the reaction Al(CH3CH(CH2)CH3)2* + TiI4* → Al(CH3CH(CH2)CH3)2I* + TiI3* on Al-terminated Al3Ti(110)
functional: RPBE//rev-vdW-DF2
energy barrier measured from the isolated adsorbed reactants: 0.87 eV

reaction RuCl4* + H* → RuCl3* + HCl* on Ru/Si-terminated CsCl-type RuSi(110) precovered with 12.3 H per nm², lateral cell area: 0.97 nm²
functional: r²SCAN+rVV10//rev-vdW-DF2
remark: the same calculation in rev-vdW-DF2 missed its lab check on clean surfaces' barriers; the surface itself rearranges; the layer rearranges into a higher form than its reference, and a lower one may exist
energy barrier measured from the isolated adsorbed reactants: 0.64 eV

surface reaction SiH4* + Cl* ⟶ SiH3* + HCl* over Si-terminated Mo3Si(110) with 8.9 nm⁻² of preadsorbed Cl, lateral cell area: 1.35 nm²
functional: optB88-vdW//rev-vdW-DF2
remark: the same calculation in rev-vdW-DF2 missed its lab check on clean surfaces' barriers; the layer rearranges into a higher form than its reference, and a lower one may exist
energy barrier measured from the isolated adsorbed reactants: 2.24 eV
ETS − E(separately adsorbed products): 1.73 eV

Langmuir–Hinshelwood step Al(CH3)3* + WO2Cl2* → Al(CH3)3Cl* + WO2Cl* on W(110)
functional: optB88-vdW//rev-vdW-DF2
remark: the same calculation in rev-vdW-DF2 missed its lab check; a pose with a barely broken bond is lower; close to its periodic image, so may depend on the cell's size; only an estimate, as no saddle converged; further bonds break past the saddle
energy barrier measured from the isolated adsorbed reactants: 1.80 eV

the reaction Ta(CH3)3Cl2* + Si* → Ta(CH3)3Cl* + SiCl* on Si-terminated TaSi2(10-12) precovered with 11.8 Si per nm², 1.53 nm² cell
functional: optB88-vdW//rev-vdW-DF2
remark: the same calculation in rev-vdW-DF2 missed its lab check on clean surfaces' barriers; the surface itself rearranges; the saddle has no imaginary mode on a rigid slab; the barrier may be too low, as DFT didn't follow the whole path; DFT didn't follow the whole path
energy barrier measured from the isolated adsorbed reactants: 1.34 eV

Si3H8* + Br* → SiH3SiH2SiH2* + HBr* step on Si-terminated WSi2(112) (tetragonal phase) at 6.4 nm⁻² Br precoverage, lateral cell area: 1.24 nm²
functional: rev-vdW-DF2
remark: this method missed its lab check on clean surfaces' barriers; the surface itself rearranges; the layer rearranges into a higher form than its reference, and a lower one may exist; the layer has a lower arrangement that the search missed; the barrier may be too high, as the path starts above the reactants' lowest state
energy barrier measured from the isolated adsorbed reactants: 2.25 eV

the reaction Ni(CH3CH(CH2)CH3)Cl* + H* → NiCl* + CH3CH(CH3)CH3* on Al-terminated Ni2Al3(10-11)
functional: r²SCAN+rVV10//rev-vdW-DF2
remark: the same calculation in rev-vdW-DF2 missed its lab check; the path may rise further; only an estimate, as no saddle converged
energy barrier measured from the isolated adsorbed reactants: 1.04 eV

elementary step Pt(acac)* + O* → Pt(CH3C(O)CHC(CH2)O)* + OH* on the Pt(111) surface, acac: acetylacetonate
functional: r²SCAN+rVV10//rev-vdW-DF2
remark: the same calculation in rev-vdW-DF2 missed its lab check; the barrier may be too low, as DFT didn't follow the whole path
energy barrier measured from the isolated adsorbed reactants: 0.98 eV

IrCl(CO)3_ads + H_ads → Ir(CO)3_ads + HCl_ads on mixed Al/Ir-terminated IrAl(110) pre-covered with 7.8 H per nm², lateral cell area: 1.02 nm²
functional: optB88-vdW//rev-vdW-DF2
remark: the same calculation in rev-vdW-DF2 missed its lab check on clean surfaces' barriers; a bond is so stretched that an adsorbate may be little more than its pieces; an adsorbed state may be short-lived; the layer rearranges into a higher form than its reference, and a lower one may exist
energy barrier measured from the isolated adsorbed reactants: 1.15 eV

the reaction Cu(hfac)* + H* → Cu* + Hhfac* on Al/Cu-terminated η2-CuAl(001) (axes b < c < a), Hhfac: hexafluoroacetylacetone (enol), hfac: hexafluoroacetylacetonate
functional: optB88-vdW//rev-vdW-DF2
remark: the same calculation in rev-vdW-DF2 missed its lab check; the saddle is only one stage's, and another may be higher; DFT didn't follow the whole path
energy barrier measured from the isolated adsorbed reactants: 1.65 eV

reaction Ti(N(CH3)2)3(Cp)* + H* → Ti(N(CH3)2)3* + CpH* on N/Ti-terminated TiN(100)
functional: optB88-vdW//rev-vdW-DF2
remark: the same calculation in rev-vdW-DF2 missed its lab check; the path may rise further; a lower path, on which other bonds change too, may exist; only an estimate, as no saddle converged
energy barrier measured from the isolated adsorbed reactants: 2.12 eV

reaction Ru(CH2CHCHCH2)(PhEt)* + O* → Ru(PhEt)* + CH2CHCHCH2O* on Ru(0001) precovered with 7.5 O per nm², 1.59 nm² cell, PhEt: ethylbenzene
functional: optB88-vdW//rev-vdW-DF2
remark: the same calculation in rev-vdW-DF2 missed its lab check on clean surfaces' barriers; an adsorbate's ring lies on the surface, and has nearly left its metal; an adsorbed state may be short-lived; the barrier may be far too high, as the path may not begin at the reactant's lowest pose; only an estimate, as no saddle converged
energy barrier measured from the isolated adsorbed reactants: 2.03 eV

reaction Ir(EtCp)(chd)* + O* → Ir(cyclo[CH2CHCHCHCHCH])(EtCp)* + OH* on Ir(100), chd: 1,3-cyclohexadiene
functional: RPBE//rev-vdW-DF2
remark: an adsorbed state has a lower form, perhaps behind a barrier; a lower path, on which other bonds change too, may exist
energy barrier measured from the isolated adsorbed reactants: 1.55 eV

reaction MoCl5* + B* → MoCl4* + BCl* on Mo(321) precovered with 16.2 B per nm², lateral cell area: 1.11 nm²
functional: r²SCAN+rVV10//rev-vdW-DF2
remark: the same calculation in rev-vdW-DF2 missed its lab check on clean surfaces' barriers; it may split as it lands; the search may have missed a lower arrangement of the layer
energy barrier measured from the isolated adsorbed reactants: 0.70 eV

reaction Co(tmeda)Cl2* + H* → Co(tmeda)Cl* + HCl* on Co/Si-terminated CoSi2(110), tmeda: tetramethylethylenediamine
functional: r²SCAN+rVV10//rev-vdW-DF2
remark: the same calculation in rev-vdW-DF2 missed its lab check; the path's real top is probably higher; probably too high; only an estimate, as no saddle converged
energy barrier measured from the isolated adsorbed reactants: 0.78 eV

Cl abstraction from ZrCl4* by adsorbed Al(N(CH3)2)3, giving Al(N(CH3)2)3Cl* and ZrCl3*, on D023-structured ZrAl3(110) with Al termination
functional: r²SCAN+rVV10//rev-vdW-DF2
remark: the same calculation in rev-vdW-DF2 missed its lab check
energy barrier measured from the isolated adsorbed reactants: 1.54 eV

Si3H8_ads + I_ads → SiH3SiH2SiH2_ads + HI_ads on the Si termination of hexagonal MoSi2(10-11)
functional: RPBE//rev-vdW-DF2
remark: the surface itself rearranges; the barrier may be too low, as DFT didn't follow the whole path
energy barrier measured from the isolated adsorbed reactants: 1.55 eV

surface reaction CH2CCH(ads) + O(ads) → CHCCH(ads) + OH(ads) on Rh(100)
functional: r²SCAN+rVV10//rev-vdW-DF2
remark: the same calculation in rev-vdW-DF2 missed its lab check
energy barrier measured from the isolated adsorbed reactants: 1.14 eV

the reaction NH2* + O* → NH* + OH* on Si-terminated Mo5Si3(110)
functional: RPBE//rev-vdW-DF2
energy barrier measured from the isolated adsorbed reactants: 1.85 eV

reaction Sc(N(CH3)2)* + H* → Sc* + HN(CH3)2* on Sc/Si-terminated ScSi(010) (axes c < a < b)
functional: rev-vdW-DF2
remark: this method missed its lab check; the saddle is only one stage's, and another may be higher; DFT didn't follow the whole path
energy barrier measured from the isolated adsorbed reactants: 1.66 eV

reaction TiCpCl3* + SiCl3* → TiCpCl2* + SiCl4* on Si/Ti-terminated Ti5Si3(0001)
functional: rev-vdW-DF2
remark: this method missed its lab check; the program warned about an electronic state; close to its periodic image, so may depend on the cell's size; only an estimate, as no saddle converged
energy barrier measured from the isolated adsorbed reactants: 1.85 eV

the reaction Ti(CH3)Cl3* + H* → Ti(CH3)Cl2* + HCl* on Si/Ti-terminated C54-TiSi2(131) (axes a < b < c)
functional: optB88-vdW//rev-vdW-DF2
remark: the same calculation in rev-vdW-DF2 missed its lab check; the path's real top is probably higher; probably too high; only an estimate, as no saddle converged; a reactant or product has no intact minimum
energy barrier measured from the isolated adsorbed reactants: 2.27 eV

I abstraction by adsorbed Al(CH3CH(CH2)CH3)2 from CuI* to form Al(CH3CH(CH2)CH3)2I* and Cu* over θ phase CuAl2(101) terminated by Al and Cu
functional: r²SCAN+rVV10//rev-vdW-DF2
remark: the same calculation in rev-vdW-DF2 missed its lab check; only an estimate, as no saddle converged
energy barrier measured from the isolated adsorbed reactants: 0.35 eV

the reaction Hf(CH3O)(MeCp)2(CH3)(NH)* + H* → Hf(CH3O)(MeCp)2(NH)* + CH4* on Hf/N-terminated HfN(100)
functional: r²SCAN+rVV10//rev-vdW-DF2
remark: the same calculation in rev-vdW-DF2 missed its lab check; a much lower path may exist
energy barrier measured from the isolated adsorbed reactants: 2.52 eV

the reaction HfCp2Cl2* + SiH3* → HfCp2Cl* + SiH3Cl* on Si-terminated HfSi(210) (axes b < c < a)
functional: r²SCAN+rVV10//rev-vdW-DF2
remark: the same calculation in rev-vdW-DF2 missed its lab check; only an estimate, as no saddle converged
energy barrier measured from the isolated adsorbed reactants: 1.33 eV

reaction Ni(iPr-dad)2* + O* → Ni(CH3CH(CH3)NCHCHNC(CH3)CH3)(iPr-dad)* + OH* on Ni(111), iPr-dad: 1,4-diisopropyl-1,4-diazabutadiene
functional: optB88-vdW//rev-vdW-DF2
remark: the same calculation in rev-vdW-DF2 missed its lab check
energy barrier measured from the isolated adsorbed reactants: 1.06 eV

surface reaction Ta(CH3O)3(NH)(ads) + H(ads) → Ta(CH3O)2(NH)(ads) + CH3OH(ads) on N-terminated ε-TaN(10-11)
functional: rev-vdW-DF2
remark: this method missed its lab check; a lower path, on which other bonds change too, may exist; only an estimate, as no saddle converged
energy barrier measured from the isolated adsorbed reactants: 2.20 eV